Crystal; Space group; System; Functional; Remark; Result
CH3/Mo(110) with 5.3 CH3 nm⁻² preadsorbed; -; 1.12 nm² cell; rev-vdW-DF2; -; "d_min(C–Mo), adsorbate C to surface Mo 2.29 Å; length of the longest C-H bond within the adsorbed species 1.13 Å"
O2 adsorbed on Al/Co-terminated CoAl(110); -; -; detailed balance with unit sticking on rev-vdW-DF2; "this method missed its lab check on binding energies; some starts fell apart, so it may be short-lived"; "log10(k_des/s⁻¹) at 200 °C -6.9; log10(k_des/s⁻¹) at 300 °C -2.9; log10(k_des/s⁻¹) at 400 °C 0.0"
gas-phase reaction CoCl2(OH2) → CoCl2 + H2O; -; -; r2SCAN-D4//PBE0-D3(BJ); this method missed its lab check; bond dissociation energy at 298 K (as an enthalpy) 63.5 kJ/mol
LiF(100) surface; -; reaction Li* + pyridine(g) → Li(py)* (py = pyridine) at a top Li atom (originally bonded to 5 F), 1.18 nm² cell; HSE06-D3(BJ)//r2SCAN+rVV10; not checked against measurements; ΔE_rxn for the ligand-uptake step -0.63 eV
NbAl3; I4/mmm; D022 structure, in tension along [110], other stresses relaxed; r²SCAN; -; "length of the most stretched Nb–Al bond at 12.5% tensile strain 3.048 Å; length of the most stretched Nb–Al bond at 15% tensile strain 3.116 Å; length of the most stretched Nb–Al bond at 17.5% tensile strain 3.184 Å; length of the most stretched Nb–Al bond at 20% tensile strain 3.252 Å; length of the most stretched Nb–Al bond at 22.5% tensile strain 3.319 Å; length of the most stretched Nb–Al bond at 25% tensile strain 3.387 Å"
diamond cubic elemental silicon; No. 227; C_{i}-O_{i} associate, net spin 1 μB at charge +1 and 0 μB at charge 0; r²SCAN; such values missed their lab check; "Franck–Condon energy E_FC in final charge state +1, from the ground-state geometry of initial charge state 0 0.08 eV; Huang–Rhys factor in charge state +1, starting from the geometry of charge state 0 2.2; 1D effective phonon energy ħΩ, charge +1, +1/0 CCD 35 meV; Franck–Condon energy E_FC in final charge state 0, from the ground-state geometry of initial charge state +1 0.08 eV; Huang–Rhys factor in charge state 0, starting from the geometry of charge state +1 2.2; 1D effective phonon energy ħΩ, charge 0, +1/0 CCD 36 meV"
rhombohedral ZnInGaO4 (IGZO); No. 160; P_{In} defect; r2SCAN with HSE06 band edges; a further charge may be stable; "most positive stable charge state 2 e; lowest stable net charge 0.00 e"
the aqueous cleavage of the Si-Ge bond of Si(OSiH3)3-GeH3 (a cluster model of SiGe under its native oxide) by HF; -; 3 further explicit waters, etchant at 1 mol/L, associative path; ωB97M-V/SMD//B3LYP-D4; "this method missed its lab check; the change with temperature is unreliable; ωB97M-V's barriers for Ge and SiGe are far above those from measured etch rates"; "effective activation Gibbs energy at 80 °C (maximum rise above the lowest preceding minimum, reactants included) 88.5 kJ/mol; log10 of the Eyring rate constant per bond (s⁻¹) at 80 °C and 1 M etchant -0.2"
AlMe2Cl adsorbed on hydroxylated anatase TiO2(001), with 4.7 terminal OH per nm²; -; coverage 0.78 per nm², intact; HSE06-D3//r2SCAN+rVV10; "not checked against measurements; the real surface's reconstruction is left out; counts from the monomer, though the vapour can be largely dimers; at best metastable, as a reacted form is lower in r2SCAN+rVV10"; electronic adsorption energy ΔE_ads, exothermic negative -1.79 eV
gas-phase reaction Si(iPr)F3 → SiF3 + iPr; -; -; a collision-limit estimate on CCSD(T)//PBE0-D3(BJ); not checked against measurements; "upper-limit estimate of log10(k_∞ / s⁻¹) at T = 200 °C -23.8; upper-limit estimate of log10(k_∞ / s⁻¹) at T = 300 °C -16.2; upper-limit estimate of log10(k_∞ / s⁻¹) at T = 400 °C -10.9"
Se-substituted GaN (P63mc, N-site dopant fraction 1.39%, dopant density 6.1×10²⁰ cm⁻³); -; periodic array of neutral dopants, at the undoped r2SCAN lattice, no spin-orbit coupling; r²SCAN; not checked against measurements; "dopant-induced VB edge shift (host-core reference) -0.010 eV; Bloch character retained by the valence band edge 98 %; Se character at the top of the valence band 1.0 %; ΔE_CBM (doped minus undoped, host cores aligned) -0.014 eV; remaining spectral weight at the bottom of the conduction band 98 %; Se-projected weight of the conduction-band edge 0.4 %"
the reaction Al(C2H5)Cl2* → AlCl2* + C2H5* on Al/Ni-terminated NiAl(110); -; -; harmonic transition-state theory on optB88-vdW//rev-vdW-DF2; the same calculation in rev-vdW-DF2 missed its lab check on barriers; "log10(k_1/s⁻¹), forward step, T = 200 °C 5.0; log10(k_1/s⁻¹), forward step, T = 300 °C 6.3; log10(k_1/s⁻¹), forward step, T = 400 °C 7.2; log10 k_b (s⁻¹ per site, unit coverages) at 300 °C 10.3; reactive sticking coefficient at 300 °C (log10) 0.0"
surface reaction CH3CH(CH3)NC(CH3)NC(CH2)CH3(ads) + O(ads) → CH3CH(CH2)NC(CH3)NC(CH2)CH3(ads) + OH(ads) on Cu(111); -; -; harmonic transition-state theory on optB88-vdW//rev-vdW-DF2; the same calculation in rev-vdW-DF2 missed its lab check on barriers; "base-10 logarithm of the per-site forward rate constant in s⁻¹ at 200 °C and unit coverages 1.0; base-10 logarithm of the per-site forward rate constant in s⁻¹ at 300 °C and unit coverages 2.9; base-10 logarithm of the per-site forward rate constant in s⁻¹ at 400 °C and unit coverages 4.3; log10 k_b (s⁻¹ per site, unit coverages) at 300 °C 4.1"
Σ77 (8-23)[11-2] symmetric tilt grain boundary in fcc Rh; -; -; RPBE; "not checked against measurements; a lower structure may exist; may depend on the cell's size"; work of separation of the interface 3.19 J m⁻²
amorphous-phase AlOF; -; reaction Al* + 3 F* + 3 HNMe2(g) → Al vacancy + Al(NMe2)3(g) + 3 HF(g) at a top Al atom (originally bonded to 4 F and 2 O), in a rebuilt form of the surface, 1.39 nm² cell; r2SCAN+rVV10; "this method missed its lab check on which materials etch; one site of one small amorphous model"; overall reaction energy, normalized per atom removed 8.76 eV
zinc blende Si0.5Ge0.5; -; H_{i} defect, an ordered alloy, net spin 0 μB at charge +1 and 1 μB at charge 0, in a metastable form at charge 0; HSE; one charge is never the lowest (negative U); "mass-weighted displacement ΔQ between charge states +1 and 0 1.14 amu^½ Å; max. atomic displacement, +1/0 0.09 Å"